reaction Cu(Me-amd)* + H* → Cu* + HMe-amd* on Al/Cu-terminated η2-CuAl(001) (axes b < c < a), HMe-amd: N,N'-dimethylacetamidine, Me-amd: N,N'-dimethylacetamidinate by rev-vdW-DF2 (remark: the saddle is only one stage's, and another may be higher; DFT didn't follow the whole path) -> transition-state Cu–N bond length for the bond being broken 2.35 Å, N-H separation at the saddle point for the nascent bond 1.08 Å, absolute value of the transition-state imaginary frequency, frozen slab 60 cm-1, total net Bader charge of the adsorbed species in the TS geometry -0.88 e, ZPE correction to Ea,fwd 0.08 eV